Task: estimate the DD-r2SCANH with spin-orbit coupling result for CsCl-type rubidium chloride.
Answer: computed Eg 8.6 eV
Experimentally, RbCl (Fm-3m) has a band gap of 8.3 eV.

Q: What does r2SCAN meta-GGA give for orthorhombic FeYb2P2 in Cmc2_1?
A: The computed Eg is 0.0 eV.

Q: What does r2SCANh give for rhombohedral MgCaSe2 in R-3m?
A: The computed Eg is 3.5 eV.

Q: What does GW (G0W0@HSE06) give for Rb2AgVS4 in Fddd (start: HSE06)?
A: The computed Eg is 2.9 eV.